DFT results

Rh(111) slab, initially bare, with Cl surface coverage of 12.1 atoms per square nanometre, reaction 1/2 Cl2(g) → Cl(surface), 0.75 nm² cell by RPBE//r2SCAN+rVV10 (remark: r2SCAN+rVV10 missed its lab check; a rebuilt layer, which a real surface needn't reach; r2SCAN+rVV10's magnetism here may be an artefact) => mean reaction energy (from zero up to this coverage) -0.94 eV, mean reaction energy (from 8.0 per nm² up to this coverage) -0.41 eV
clean TiO₂-terminated tetragonal SrTiO₃(001) surface after substitution of 7.4 O nm⁻² by 2 Cl each, reaction O(surface) + Cl2(g) → 2 Cl(surface) + 1/2 O2(g), 1.21 nm² cell by HSE06//r2SCAN+rVV10 (remark: not checked against measurements; a rebuilt layer, which a real surface needn't reach) => mean reaction energy (from zero up to this coverage) -0.49 eV
Ta(110) slab, initially bare, with Cl surface coverage of 1.1 atoms per square nanometre, reaction Cl(g) → Cl(surface), 0.92 nm² cell by r2SCAN+rVV10 (remark: this method missed its lab check) => mean reaction energy (from zero up to this coverage) -5.04 eV
initially bare diamond(100), with symmetric dimers (2×1), after adsorbing 2.0 Cl per nm², reaction HCl(g) → Cl(surface) + 1/2 H2(g), 1.01 nm² cell by rev-vdW-DF2//r2SCAN+rVV10 (remark: r2SCAN+rVV10 missed its lab check on metals; r2SCAN+rVV10's magnetism here may be an artefact) => mean reaction energy (from zero up to this coverage) -1.27 eV
Au(100) slab, initially bare, with S surface coverage of 17.8 atoms per square nanometre, reaction S(g) → S(surface), 1.34 nm² cell by r2SCAN+rVV10 (remark: this method missed its lab check; a rebuilt layer, which a real surface needn't reach) => mean reaction energy (from zero up to this coverage) -3.29 eV
F-adsorbed GaAs(110) (θ = 8.9 F/nm², initially adsorbate-free surface), reaction HF(g) → F(surface) + 1/2 H2(g), 1.35 nm² cell by RPBE//r2SCAN+rVV10 (remark: r2SCAN+rVV10 missed its lab check on metals; a rebuilt layer, which a real surface needn't reach) => mean reaction energy (from zero up to this coverage) -0.36 eV
initially bare 4H-SiC(11-20) after adsorption of 3.7 H per nm², reaction 1/2 H2(g) → H(surface), 1.07 nm² cell by RPBE//r2SCAN+rVV10 (remark: r2SCAN+rVV10 missed its lab check on metals) => mean reaction energy (from zero up to this coverage) -1.10 eV, mean reaction energy (from 1.9 per nm² up to this coverage) -1.11 eV
O adsorbed at 8.8 per nm² on H-terminated Ge(110) (one H on each top Ge), reaction 1/2 O2(g) → O(surface), 1.36 nm² cell by HSE06//r2SCAN+rVV10 (remark: r2SCAN+rVV10 missed its lab check on metals) => mean reaction energy (from zero up to this coverage) -2.63 eV, mean reaction energy (from 4.4 per nm² up to this coverage) -2.61 eV
restructured fluorinated hexagonal-La₂O₃(0001) slab with F, after HF adsorption at 3.3 per nm², reaction HF(g) → HF(surface, split or whole), 1.20 nm² cell by rev-vdW-DF2//r2SCAN+rVV10 (remark: not checked against measurements; a rebuilt layer, which a real surface needn't reach) => mean reaction energy (from zero up to this coverage) -1.36 eV, mean reaction energy (from 1.7 per nm² up to this coverage) -1.61 eV
HBr/Cu₂O(111) (9.7 molecules nm⁻² adsorbed on the clean surface), reaction HBr(g) → HBr(surface, split or whole), 1.24 nm² cell by rev-vdW-DF2//r2SCAN+rVV10 (remark: not checked against measurements; a rebuilt layer, which a real surface needn't reach) => mean reaction energy (from zero up to this coverage) -1.38 eV, mean reaction energy (from 7.3 per nm² up to this coverage) -0.89 eV
Ag(111) slab, initially bare, with N surface coverage of 6.9 atoms per square nanometre, reaction NH3(g) → N(surface) + 3/2 H2(g), 0.86 nm² cell by rev-vdW-DF2//r2SCAN+rVV10 (remark: r2SCAN+rVV10 missed its lab check; a rebuilt layer, which a real surface needn't reach) => mean reaction energy (from zero up to this coverage) 3.32 eV
initially bare anatase TiO2(001), after replacing 5.5 O per nm² by 2 Br each, reaction O(surface) + Br2(g) → 2 Br(surface) + 1/2 O2(g), 1.28 nm² cell by rev-vdW-DF2//r2SCAN+rVV10 (remark: not checked against measurements; a rebuilt layer, which a real surface needn't reach; the starting surface has a lower form) => mean reaction energy (from zero up to this coverage) 0.44 eV
hydroxylated monoclinic ZrO2(001), with 7.5 bridging OH per nm², after adsorbing 7.5 HF per nm², reaction HF(g) → HF(surface, split or whole), 1.07 nm² cell by HSE06//r2SCAN+rVV10 (remark: not checked against measurements; a rebuilt layer, which a real surface needn't reach) => mean reaction energy (from zero up to this coverage) -1.17 eV, mean reaction energy (from 5.6 per nm² up to this coverage) -0.98 eV
rutile SnO₂(110) with 4.7 H/nm² adsorbed on the clean surface, reaction 1/2 H2(g) → H(surface), 1.29 nm² cell by rev-vdW-DF2//r2SCAN+rVV10 (remark: not checked against measurements; a rebuilt layer, which a real surface needn't reach; electrons probably enter the slab's conduction band, so it's sensitive to the cell and method; sensitive to the slab's thickness) => mean reaction energy (from zero up to this coverage) -0.90 eV, mean reaction energy (from 3.1 per nm² up to this coverage) -0.51 eV
Pd(100) slab, initially bare, with Cl surface coverage of 13.2 atoms per square nanometre, reaction HCl(g) → Cl(surface) + 1/2 H2(g), 1.21 nm² cell by RPBE//r2SCAN+rVV10 (remark: r2SCAN+rVV10 missed its lab check; a rebuilt layer, which a real surface needn't reach; its electronic state is in doubt; r2SCAN+rVV10's magnetism here may be an artefact) => mean reaction energy (from zero up to this coverage) 0.11 eV
O-adsorbed ZrN(100) (θ = 7.2 O/nm², initially adsorbate-free surface), reaction 1/2 O2(g) → O(surface), 0.84 nm² cell by r2SCAN+rVV10 (remark: not checked against measurements; a rebuilt layer, which a real surface needn't reach; the slab may be too thin) => mean reaction energy (from zero up to this coverage) -4.37 eV, mean reaction energy (from 4.8 per nm² up to this coverage) -4.48 eV